DFT results

| compound | space group | method | result |
|---|---|---|---|
| Pd3InSi4 | P21/m | r2SCAN | density 6.58 g/cm^3; energy above the lowest-energy combination of other phases 99 meV/atom; atomisation energy per atom 4.49 eV per atom; density of states at the Fermi energy 0.30 per eV per atom |
| monoclinic Co₂ClF₃ | P2/m | r²SCAN+U+rVV10 | maximum local magnetic moment 2.64 μB; spontaneous magnetization 0.00 T; energy gain of the FM state over the most stable alternative spin configuration -17 meV per magnetic atom |